Calculated properties

- isolated neutral Ga–Kr diatomic system, lowest electronic state found, relative to the separate atoms: scalar-relativistic PBE0 (remark: not checked against measurements) interatomic potential at 0.6 Å 1015.0 eV, interatomic potential at 0.7 Å 570.3 eV, interatomic potential at 0.8 Å 329.3 eV, interatomic potential at 0.9 Å 201.5 eV, interatomic potential at 1 Å 129.4 eV, interatomic potential at 1.1 Å 85.90 eV
- an isolated pair of neutral Rb and Ta atoms, lowest electronic state found, relative to the separate atoms: scalar-relativistic LDA (remark: not checked against measurements) interatomic potential at 0.8 Å 557.5 eV, interatomic potential at 0.9 Å 346.2 eV, interatomic potential at 1 Å 219.9 eV
- isolated neutral Mg–Mn diatomic system, lowest electronic state found, relative to the separate atoms: scalar-relativistic r2SCAN (remark: not checked against measurements) interatomic potential at 0.15 Å 10313.7 eV, interatomic potential at 0.2 Å 5878.0 eV, interatomic potential at 0.25 Å 3708.5 eV, interatomic potential at 0.3 Å 2521.5 eV, interatomic potential at 0.35 Å 1713.3 eV, interatomic potential at 0.4 Å 1184.8 eV
- isolated neutral O–Re diatomic system, lowest electronic state found, relative to the separate atoms: scalar-relativistic ωB97M-V (remark: not checked against measurements; lacks spin-orbit coupling, which matters here) interatomic potential at 0.8 Å 145.8 eV, interatomic potential at 0.9 Å 81.27 eV, interatomic potential at 1 Å 44.68 eV, interatomic potential at 1.1 Å 22.80 eV, interatomic potential at 1.2 Å 9.690 eV, interatomic potential at 1.3 Å 2.042 eV
- isolated neutral C–Ru diatomic system, lowest electronic state found, relative to the separate atoms: scalar-relativistic MP2 (remark: not checked against measurements) interatomic potential at 0.15 Å 8711.0 eV, interatomic potential at 0.2 Å 5136.7 eV, interatomic potential at 0.25 Å 3267.1 eV, interatomic potential at 0.3 Å 2144.1 eV, interatomic potential at 0.35 Å 1453.7 eV, interatomic potential at 0.4 Å 1018.7 eV
- an isolated pair of neutral Fe and Nb atoms, lowest electronic state found, relative to the separate atoms: scalar-relativistic MP2 (remark: not checked against measurements; far from CCSD(T), as second order isn't enough) interatomic potential at 1.2 Å 23.50 eV, interatomic potential at 1.4 Å -1.771 eV, interatomic potential at 1.8 Å -5.012 eV
- isolated neutral Ta–Pt diatomic system, lowest electronic state found, relative to the separate atoms: scalar-relativistic r2SCAN (remark: not checked against measurements) interatomic potential at 0.45 Å 7511.7 eV, interatomic potential at 0.5 Å 5283.1 eV, interatomic potential at 0.6 Å 2667.1 eV, interatomic potential at 0.7 Å 1453.5 eV, interatomic potential at 0.8 Å 826.7 eV, interatomic potential at 0.9 Å 483.1 eV
- isolated neutral Al–La diatomic system, lowest electronic state found, relative to the separate atoms: scalar-relativistic LDA (remark: not checked against measurements) interatomic potential at 1.2 Å 65.83 eV, interatomic potential at 1.3 Å 44.88 eV, interatomic potential at 1.4 Å 29.89 eV, interatomic potential at 1.5 Å 19.53 eV, interatomic potential at 1.6 Å 12.48 eV, interatomic potential at 1.8 Å 4.453 eV
- isolated neutral Li–Re diatomic system, lowest electronic state found, relative to the separate atoms: scalar-relativistic ωB97M-V (remark: not checked against measurements) interatomic potential at 0.125 Å 9389.3 eV, interatomic potential at 0.15 Å 6687.9 eV, interatomic potential at 0.2 Å 3692.4 eV, interatomic potential at 0.25 Å 2241.5 eV, interatomic potential at 0.3 Å 1464.5 eV, interatomic potential at 0.35 Å 1002.2 eV
- isolated neutral Cr–Kr diatomic system, lowest electronic state found, relative to the separate atoms: scalar-relativistic CCSD(T) (remark: not checked against measurements) interatomic potential at 0.9 Å 193.1 eV, interatomic potential at 1 Å 123.9 eV, interatomic potential at 1.1 Å 81.72 eV, interatomic potential at 1.2 Å 54.09 eV, interatomic potential at 1.3 Å 36.42 eV, interatomic potential at 1.4 Å 24.75 eV
- isolated neutral Si–Pb diatomic system, lowest electronic state found, relative to the separate atoms: scalar-relativistic Hartree-Fock (remark: not checked against measurements; lacks spin-orbit coupling, which matters here) interatomic potential at 1.6 Å 12.53 eV, interatomic potential at 1.8 Å 5.487 eV, interatomic potential at 2 Å 1.649 eV, interatomic potential at 2.2 Å -0.016 eV
- isolated neutral Li–Te diatomic system, lowest electronic state found, relative to the separate atoms: scalar-relativistic ωB97M-V (remark: not checked against measurements) interatomic potential at 1.4 Å 7.389 eV, interatomic potential at 1.5 Å 4.563 eV, interatomic potential at 1.6 Å 2.499 eV, interatomic potential at 1.8 Å -0.054 eV, interatomic potential at 2 Å -1.635 eV
- isolated neutral Sb–Ta diatomic system, lowest electronic state found, relative to the separate atoms: scalar-relativistic PBE0 (remark: not checked against measurements; lacks spin-orbit coupling, which matters here) interatomic potential at 1.8 Å 8.228 eV, interatomic potential at 2 Å 1.094 eV, interatomic potential at 2.2 Å -1.864 eV, interatomic potential at 2.4 Å -2.760 eV
- isolated neutral Al–Bi diatomic system, lowest electronic state found, relative to the separate atoms: scalar-relativistic LDA (remark: not checked against measurements) interatomic potential at 0.25 Å 10095.5 eV, interatomic potential at 0.3 Å 6496.6 eV, interatomic potential at 0.35 Å 4396.0 eV, interatomic potential at 0.4 Å 3078.3 eV, interatomic potential at 0.45 Å 2202.5 eV, interatomic potential at 0.5 Å 1606.7 eV
- isolated neutral I–Ba diatomic system, lowest electronic state found, relative to the separate atoms: scalar-relativistic ωB97M-V (remark: not checked against measurements) interatomic potential at 0.8 Å 812.3 eV, interatomic potential at 0.9 Å 526.1 eV, interatomic potential at 1 Å 348.2 eV, interatomic potential at 1.1 Å 238.7 eV, interatomic potential at 1.2 Å 168.0 eV, interatomic potential at 1.3 Å 120.2 eV
- isolated neutral Kr–Pt diatomic system, lowest electronic state found, relative to the separate atoms: scalar-relativistic ωB97M-V (remark: not checked against measurements; lacks spin-orbit coupling, which matters here) interatomic potential at 1.8 Å 5.060 eV, interatomic potential at 2 Å 1.387 eV, interatomic potential at 2.2 Å 0.139 eV, interatomic potential at 2.4 Å -0.157 eV, interatomic potential at 2.6 Å -0.133 eV
- isolated neutral Mg–Zn diatomic system, lowest electronic state found, relative to the separate atoms: scalar-relativistic ωB97M-V (remark: not checked against measurements) interatomic potential at 0.2 Å 6886.3 eV, interatomic potential at 0.25 Å 4388.7 eV, interatomic potential at 0.3 Å 2870.5 eV, interatomic potential at 0.35 Å 1942.2 eV, interatomic potential at 0.4 Å 1357.4 eV, interatomic potential at 0.45 Å 974.5 eV
- isolated neutral Sn–Xe diatomic system, lowest electronic state found, relative to the separate atoms: scalar-relativistic PBE0 (remark: not checked against measurements) interatomic potential at 0.8 Å 774.1 eV, interatomic potential at 0.9 Å 494.3 eV, interatomic potential at 1 Å 316.8 eV, interatomic potential at 1.1 Å 207.2 eV, interatomic potential at 1.2 Å 139.1 eV, interatomic potential at 1.3 Å 95.60 eV
- an isolated pair of neutral Hf and Bi atoms, lowest electronic state found, relative to the separate atoms: scalar-relativistic CCSD(T) (remark: not checked against measurements; lacks spin-orbit coupling, which matters here) interatomic potential at 2 Å 3.591 eV, interatomic potential at 2.2 Å -0.435 eV, interatomic potential at 2.4 Å -1.991 eV
- isolated neutral Ca–Sb diatomic system, lowest electronic state found, relative to the separate atoms: scalar-relativistic Hartree-Fock (remark: not checked against measurements) interatomic potential at 0.6 Å 1036.8 eV, interatomic potential at 0.7 Å 613.3 eV, interatomic potential at 0.8 Å 385.8 eV, interatomic potential at 0.9 Å 256.3 eV, interatomic potential at 1 Å 176.3 eV, interatomic potential at 1.1 Å 123.0 eV
- an isolated pair of neutral Te and Pb atoms, lowest electronic state found, relative to the separate atoms: scalar-relativistic r2SCAN (remark: not checked against measurements; lacks spin-orbit coupling, which matters here) interatomic potential at 1.2 Å 154.5 eV, interatomic potential at 1.3 Å 100.9 eV, interatomic potential at 1.4 Å 66.25 eV, interatomic potential at 1.5 Å 43.45 eV, interatomic potential at 1.6 Å 28.13 eV, interatomic potential at 1.8 Å 10.45 eV
- an isolated pair of neutral S and In atoms, lowest electronic state found, relative to the separate atoms: scalar-relativistic CCSD(T) (remark: not checked against measurements) interatomic potential at 0.7 Å 510.3 eV, interatomic potential at 0.8 Å 304.7 eV, interatomic potential at 0.9 Å 186.2 eV, interatomic potential at 1 Å 117.7 eV, interatomic potential at 1.1 Å 76.41 eV, interatomic potential at 1.2 Å 50.22 eV
- an isolated pair of neutral C and Pt atoms, lowest electronic state found, relative to the separate atoms: scalar-relativistic PBE0 (remark: not checked against measurements) interatomic potential at 0.2 Å 7373.4 eV, interatomic potential at 0.25 Å 4534.3 eV, interatomic potential at 0.3 Å 2966.4 eV, interatomic potential at 0.35 Å 1999.5 eV, interatomic potential at 0.4 Å 1385.9 eV, interatomic potential at 0.45 Å 988.8 eV
- isolated neutral Fe–Pb diatomic system, lowest electronic state found, relative to the separate atoms: scalar-relativistic ωB97M-V (remark: not checked against measurements; lacks spin-orbit coupling, which matters here) interatomic potential at 1.6 Å 14.83 eV, interatomic potential at 1.8 Å 5.571 eV, interatomic potential at 2 Å 1.342 eV, interatomic potential at 2.2 Å -0.399 eV, interatomic potential at 2.4 Å -1.000 eV